Computed values

the reaction H2* → 2 H* on Si-terminated C54-TiSi2(111) precovered with 17.6 H per nm², 1.36 nm² cell; harmonic transition-state theory on rev-vdW-DF2 (remark: this method missed its lab check on clean surfaces' barriers; the layer has a lower arrangement that the search missed; the barrier may be too high, as the path starts above the reactants' lowest state; the surface itself rearranges; the layer rearranges into a higher form than its reference, and a lower one may exist; the search may have missed a lower arrangement of the layer; may include a further rebuilding of the surface; DFT didn't follow the whole path); log10 of the reaction probability per collision from the gas (300 °C, if the layer doesn't block it) -5.3
Si–O bond cleavage in SiH(GeH3)2-OH (a cluster model of SiGe) by HF2⁻ in aqueous solution, with 3 extra explicit water molecules and 1 M etchant, via an associative route; ωB97M-V/SMD//B3LYP-D4 (remark: this method missed its lab check); Gibbs energy of the reactant complex relative to the separated reactants (25 °C) 19.8 kJ/mol; Gibbs energy of the first transition state relative to the separated reactants (Si-F forms, 25 °C) 52.2 kJ/mol; Gibbs energy of the intermediate relative to the separated reactants (adduct, 25 °C) 32.7 kJ/mol; Gibbs energy of the second transition state relative to the separated reactants (Si-O breaks and 2 H transfers, 25 °C) 46.9 kJ/mol; Gibbs energy of the product complex relative to the separated reactants (25 °C) -4.6 kJ/mol
Si-for-C substitution in the near-interface region of the Al2O3/4H-SiC(0001) stack, interface 2: Al2O3 on the (000-1) C-polar face of 4H-SiC, site 3.2 Å into the 4H-SiC, 4 Si neighbours; HSE06 (remark: one site in one model; a metastable level; this method missed its lab check); transition level above valence band of 4H-SiC (0/-1) 2.93 eV; transition level below conduction band of 4H-SiC (0/-1) 0.20 eV; transition level above valence band of amorphous Al2O3 (0/-1) 5.45 eV; transition level below conduction band of amorphous Al2O3 (0/-1) -0.01 eV; transition level above valence band of 4H-SiC (-1/-2) 1.85 eV; transition level below conduction band of 4H-SiC (-1/-2) 1.29 eV
interstitial Ag in amorphous Ru50Ti50, largest interstitial voids as initial sites, relaxed, arithmetic mean over sites; RPBE on r2SCAN geometries (remark: not checked against measurements; a learned potential made the glass; a lower path may be missing; the glass settled further at some sites; other atoms move most in some hops); solution energy at the easiest hop's saddle (against bulk Ag) 2.31 eV
amorphous HfO2 on single-layer WS2, O atom (bonded to 3 Hf at 2.02 to 2.20 Å; 2.2 Å from the defect's centre; 4.1 Å into the amorphous HfO2 from the interface) at an O vacancy (charge +2; 3.2 Å into the amorphous HfO2 from the interface) in a stack; PBEsol ΔSCF on HSE06+D3(BJ) geometries (remark: atoms' shifts narrowly missed their lab check; one small model of the interface); core-level O 1s binding-energy shift (relative to the mean line inside the amorphous HfO2 without the defect) 0.73 eV; initial-state part of the O 1s shift (relative to the mean line inside the amorphous HfO2 without the defect) 0.83 eV; final-state (screening) part of the O 1s shift (relative to the mean line inside the amorphous HfO2 without the defect) -0.10 eV
Ir(111) surface step H2O(a) → OH(a) + H(a) (1.9 MeCp/nm² preadsorbed), surface cell area 1.61 nm²; harmonic transition-state theory on optB88-vdW//rev-vdW-DF2 (remark: the same calculation in rev-vdW-DF2 missed its lab check on clean surfaces' barriers; any barrier to entering the layer is left out); log10 of the reaction probability per collision from the gas (300 °C, if the layer doesn't block it) -4.6
polar orthorhombic (Pca21) ZrO2 with Er on 6.25% of the cation sites and compensating vacancies on 1.56% of the O sites, (111) film at -2% biaxial strain, one quasi-random Zr30Er2O63 cell, uniform polarization reversal through the tetragonal structure; PBEsol (remark: not checked against measurements); switching barrier 26.3 meV per formula unit; energy of the reversed state relative to the start, with the dopants left in place 12.6 meV per formula unit; spontaneous polarization (half the charge switched along c) 51.4 μC/cm²
Mo:MgZnO2 (Pmc2₁) at [Mo] = 6.6×10²⁰ cm⁻³, i.e. 3.12% of the Zn sites, ordered alloy, periodic array of neutral dopants, at the undoped r2SCAN lattice, site symmetry 1, no spin-orbit coupling; TASK on r2SCAN geometries (remark: not checked against measurements; another form is close in energy, and other methods may prefer it; its carriers are neither clearly free nor bound); mean energy of the minority-spin Mo d level in the conduction band (above the valence band edge) 6.52 eV; bottom of the minority-spin Mo d level in the conduction band (above the valence band edge) 6.06 eV; top of the minority-spin Mo d level in the conduction band (above the valence band edge) 7.53 eV; filling of the minority-spin Mo d level in the conduction band 0.0 %; share on Mo of the minority-spin Mo d level in the conduction band 58 %
hydrogen-terminated germanium (111) with one Ge-H bond per top-layer atom, etch step (*Ge)Si(OH)3 + HF(g) → *GeH + SiF(OH)3(g) (HF breaking the last Si-Ge back bond), 1.25 nm² surface cell; r2SCAN+rVV10; change in the cell's outward dipole (at the transition state, from the surface before the step) -0.21 e Å; Hirshfeld charge of the reacting Ge atom (at the transition state) 0.03 e; Hirshfeld charge of the reacting Si atom (at the transition state) 0.48 e; Hirshfeld charge of the reacting F atom (at the transition state) -0.21 e; Hirshfeld charge of the reacting H atom (at the transition state) 0.01 e; change in the cell's outward dipole (after the step, with any gaseous product gone, from the surface before the step) -0.08 e Å
hydrogen interstitial defect in a-Sn-Zn-O, Sn/Zn = 1/1, mean over O[1Sn+3Zn] environments; r2SCAN (remark: a learned potential made the glass; not checked against measurements); energy relative to the average O site (charge +1) -0.07 eV
α-cristobalite SiO2(101) with 4.9 Q3 silanols (single Si-OH) per nm², reaction O-Y(MeCp)2* + O3 → O-Y(MeCp)(MeCpO3)* (oxidant's insertion; following O-H* + Y(MeCp)3 → O-Y(MeCp)2* + MeCpH; the grafted Y is bonded to one O and one OH of the surface), 1.63 nm² surface cell; RPBE//r2SCAN+rVV10 (remark: not checked against measurements); reaction energy (from the separated reactants to the product) -0.37 eV
hydrogenated amorphous silicon carbonitride (a-SiCN:H, 21 at.% H, Si46N32C26H28 cell), reaction Si-N + H2 → Si-H + H-N of one molecule with one Si-N bond, attack at Si bearing 2 N and 2 C, one 1.74 Å bond chosen as representative, leaving N attached to 3 Si with its other bonds 90° and 129° from it; rev-vdW-DF2 on r2SCAN+rVV10 geometries (remark: the same calculation in r2SCAN+rVV10 missed its lab check on reaction energies; the glass is a bond-switching model; other bonds change too; this glass's gap and easiest reactions may be those of defects; the attacked bond doesn't fully break); reaction energy (from the free gas and the empty glass, negative if favourable) 1.63 eV
the aqueous cleavage of the Si-O bond of Si(OSiH3)F2-OSiH3 (a cluster model of SiO2) by HF2⁻, 4 further explicit waters, etchant at 1 mol/L, associative path; ωB97M-V/SMD//B3LYP-D4 (remark: this method missed its lab check); Gibbs energy of the reactant complex relative to the separated reactants (25 °C) 26.5 kJ/mol; Gibbs energy of the first intermediate relative to the separated reactants (adduct, 25 °C) -0.1 kJ/mol; Gibbs energy of the second transition state relative to the separated reactants (Si-F forms and H transfer, 25 °C) 23.8 kJ/mol; Gibbs energy of the second intermediate relative to the separated reactants (adduct, 25 °C) -4.8 kJ/mol; Gibbs energy of the third intermediate relative to the separated reactants (adduct, 25 °C) -11.3 kJ/mol; Gibbs energy of the fourth transition state relative to the separated reactants (Si-O breaks, 25 °C) 6.0 kJ/mol
HZO (HfZrO4) [Pc], fluorine–magnesium defect pair (F_O–Mg_Hf), polar orthorhombic phase, Hf and Zr in alternate (001) planes, charge 0, spin 1/2, on the O site with 1 Hf and 2 Zr at a mean 2.11 Å, about C1 symmetry, nucleus: Zr with 7 O at 2.01 to 2.27 Å, 2.27 Å from the atom with the most spin; DD-PBE0 on HSE06 geometries (remark: this charge is never the stable one; the isotropic part is numerically unsure by about 3 MHz; the isotropic part lacks core polarization); isotropic ⁹¹Zr hyperfine coupling a 8.19 MHz
fluorinated wurtzite-phase ZnO(10-10) carrying 11.9 F/nm², C atom (bonded to 2 O and C) of intact adsorbed acetic acid, areal coverage of 0.75 per square nanometer; HSE06 ΔSCF on r2SCAN+rVV10 geometries (remark: its lab check passed, but had no case like this; the surface is metastable, as it has a lower form; less sure, as electrons probably drifted into a level that the hole pulls down); core-level C 1s binding energy (from the vacuum level of the adsorbate-free surface, calibrated to one measured line) 295.94 eV
the aqueous cleavage of the Si-O bond of Si(OSiH3)2Cl-OSiH3 (a cluster model of SiO2) by H3PO4, 3 further explicit waters, etchant at 1 mol/L, associative path; r2SCAN-D4/SMD//B3LYP-D4 (remark: this method missed its lab check); Gibbs energy of the intermediate relative to the separated reactants (adduct, 25 °C) 35.1 kJ/mol; Gibbs energy of the product complex relative to the separated reactants (25 °C) 44.7 kJ/mol
bare Nb(110) substrate, ordered monolayer of the thiol C8H18S (R-SH → RS* + ½ H2, R = octyl), areal density 3.72 nm⁻², 2-molecule supercell; rev-vdW-DF2 (remark: this kind of calculation missed its lab check; such tilts were far too large); mean tilt of the tails from the surface normal 46.5 degrees
hydrogen interstitial defect in a-In-Zn-O, In/Zn = 2/1, realization no. 4 of the 168-atom cell; HSE06 (remark: a learned potential made the glass; the activation energy is too high, to judge by measurements); long-range migration barrier from the deepest site (charge +1) 1.21 eV
otherwise clean InAs(001)-β2(2×4), reaction PH3(g) + CH3* → PH2* + CH4(g) (exchange with a surface group; the molecule's H atom bonds to the surface group's C atom, and the rest of the molecule stays on the surface) at a surface In atom at the trench's edge, a neighbouring As bears H, 2.96 nm² cell; rev-vdW-DF2//r2SCAN+rVV10 (remark: not checked against measurements); adsorption energy before reaction (negative if bound) -0.55 eV; reaction energy (from the separated reactants to the separated products) -0.52 eV; reaction energy (from the separated reactants to the separated products, at the best site found) -0.90 eV; reaction energy (from the separated reactants to the adsorbed products, before desorption) -0.71 eV; desorption energy of the gaseous product 0.20 eV
nitrogen vacancy (V_N) in the vicinity of the Si3N4/GaN(1-100) interface, 1.3 Å inside amorphous Si3N4 from interface 2, site coordinated by 3 Si, Fermi level at the valence band maximum of GaN, relative to N2 molecules; r2SCAN (remark: one site in one model; not converged with the cell's size; not checked against measurements); formation energy (charge +1) 0.02 eV; formation energy (charge -1) 6.32 eV
InAlP2:Si (space group P-4m2) with Si substituting 6.25% of P, [Si_P] = 1.4×10²¹ cm⁻³, ordered alloy host at its undoped r2SCAN lattice constants, with a periodic neutral impurity array; r2SCAN (remark: not checked against measurements); change from spin-orbit coupling in the Fermi level's depth in the band (undoped host with as many holes in rigid bands) 0.026 eV
interstitial Ir in amorphous Sc2O3, net charge 0, mean of the cells; DD-PBE0 on r2SCAN geometries (remark: not checked against measurements; a learned potential made the glass); barrier to migrate 10 Å from its lowest site 2.23 eV
one Se atom on freestanding h-BN monolayer with a 4-atom nanopore (one N and its 3 nearest neighbours missing); RPBE-D3(0) on r2SCAN+rVV10 geometries (remark: r2SCAN+rVV10 missed the one such barrier measured; bonds of the sheet break open; the top is no saddle, but the path's highest minimum; partly strain, at r2SCAN+rVV10's lattice constant); energy relative to the free atom (at the transition state for passing through) -4.33 eV; energy relative to an adatom on the pristine sheet (at the transition state for passing through) -3.93 eV
transition state of the gas-phase ligand exchange Ti(N(CH3)2)2Cl2 + SiH2Cl2 → Ti(N(CH3)2)Cl3 + SiH2ClN(CH3)2, singlet channel, step 1 out of 2; ωB97X-D3(BJ); Ti-N distance (bond that the reaction breaks) 1.91 Å; Ti-N Mayer bond order (bond that the reaction breaks) 0.92; Si-Cl distance (bond that the reaction breaks) 2.07 Å; Si-Cl Mayer bond order (bond that the reaction breaks) 1.05; Ti-Cl distance (bond that the reaction forms) 2.97 Å; Ti-Cl Mayer bond order (bond that the reaction forms) 0.21
hydroxylated α-Al2O3(0001), with 15.3 bridging OH per nm², surface O atom (bonded to 2 Al, and to Si of the adsorbate; 0.1 Å above the adsorbate-free surface's top heavy atom; one of 2 alike) beside the adsorbed product of the step O-H* + O-Si(SiCl3)Cl2* → (O)2Si(SiCl3)Cl* + HCl (earlier: Si2Cl6 binds at O-H and loses Cl as HCl; SiCl3 = trichlorosilyl), coverage 0.73 per nm²; r2SCAN on r2SCAN+rVV10 geometries (remark: the product may have lower forms); Bader charge of O (ground state) -1.63 e; Bader charge of O (with the core hole, counting its charge) -0.94 e; range of the initial-state O 1s shifts over the like atoms (highest less lowest) 0.13 eV
amorphous Ga2O3, O atom (neighbours Ga at 1.83 Å (which has 4 O), Ga at 1.91 Å (5 O), Ga at 2.05 Å (5 O); 2.73 Å from the defect) at an O vacancy holding one H (charge 0; as H on metal; the missing O was bonded to 4 Ga; nearest metals Ga at 1.7 Å, Ga at 2.2 Å, Ga at 2.2 Å, Ga at 2.3 Å and Ga at 3.4 Å); r2SCAN (remark: not checked against measurements; a learned potential made the glass; this form is never the stable one in HSE06); isotropic ¹⁷O hyperfine coupling -96.0 MHz; principal ¹⁷O hyperfine value (smallest in size) -88.0 MHz; principal ¹⁷O hyperfine value (middle in size) -88.0 MHz; principal ¹⁷O hyperfine value (largest in size) -113 MHz
ruthenium (10-10) surface, bare before adsorption, with 8.7 × 10¹⁴ F atoms/cm² adsorbed, reaction HF(g) → F(surface) + 1/2 H2(g), 0.92 nm² surface cell; rev-vdW-DF2//r2SCAN+rVV10 (remark: r2SCAN+rVV10 missed its lab check; its electronic state is in doubt; r2SCAN+rVV10's magnetism here may be an artefact); mean reaction energy (from zero up to this coverage) -0.43 eV
the gas-phase ligand exchange SiHCl2CH2CH3 + Zn(C2H5)2 → SiHCl(CH2CH3)2 + Zn(C2H5)Cl; ωB97M-V//ωB97X-D3(BJ); Eckart tunneling factor at the highest transition state (100 °C) 1; Eckart tunneling factor at the highest transition state (200 °C) 1; Eckart tunneling factor at the highest transition state (300 °C) 1; Eckart tunneling factor at the highest transition state (400 °C) 1
cubic Mg3CdTe4 [P-43m], tellurium-site antimony, atomically ordered alloy; HSE06 (remark: spin-orbit coupling matters here, and is left out; a charge may not be stable; the host's gap may be too narrow; not checked against measurements); transition level above valence band (+3/+2) 0.13 eV; transition level below conduction band (+3/+2) 2.62 eV; transition level above valence band (+2/+1) 0.18 eV; transition level below conduction band (+2/+1) 2.57 eV
amorphous phase of In-Ga-Zn-O with 3:1:2 cation stoichiometry, O atom (bonded to 1 In and 2 Ga; 2.46 Å from the defect) at an O vacancy holding two H (charge 0; as two H on metals; the missing O was bonded to 2 In, 1 Ga and 1 Zn; nearest metals In at 2.0 Å, In at 2.2 Å, Ga at 2.3 Å, Zn at 2.8 Å and Ga at 3.3 Å); LAK on r2SCAN geometries (remark: such values missed their lab check; a learned potential made the glass; includes a lasting rearrangement of the glass); quadrupole coupling C_Q of ¹⁷O 3.42 MHz
non-crystalline In-Zn oxide of metal composition In:Zn = 5:1, O atom (bonded to 2 In and 2 Zn at 1.91 to 2.34 Å), defect-free, melt-quenched sample 5; r2SCAN (remark: such values missed their lab check; a learned potential made the glass); quadrupole coupling C_Q of ¹⁷O 1.14 MHz; field-gradient asymmetry η 0.57
polar o-phase (Pca21) HfO2 (101) film with 8 layers of metal ions and vacuum on both sides, polar axis ∥ c, biaxial strain ε = -1.5%, uncapped; r2SCAN+rVV10 (remark: not checked against measurements; it may have no barrier to the lower form; only metastable); mean bond length in cation layer 1 (counted from the polarization's positive face) 2.029 Å; mean bond length in cation layer 2 (counted from the polarization's positive face) 2.132 Å; mean bond length in cation layer 3 (counted from the polarization's positive face) 2.103 Å; mean bond length in cation layer 4 (counted from the polarization's positive face) 2.120 Å; mean bond length in cation layer 5 (counted from the polarization's positive face) 2.111 Å; mean bond length in cation layer 6 (counted from the polarization's positive face) 2.111 Å